DFT results

We ran HSE06 on CaTlSbBr2Cl4 [C2] (+3% uniaxial strain along [001]) and found that its theoretical smallest direct gap is 3.924 eV. We ran AM05 on ordered Rb0.25K0.75NaS [I4mm] and found that its theoretical smallest direct gap is 2.525 eV. We ran PBEsol+U on ordered SrTi0.5Zr0.5O3 [C2/m] and found that its theoretical smallest direct gap is 2.932 eV. We ran revM06 on ordered KSe0.5S0.5 [P63mc] ((0001) in-plane biaxial strain of +3%) and found that its theoretical smallest direct gap is 3.907 eV.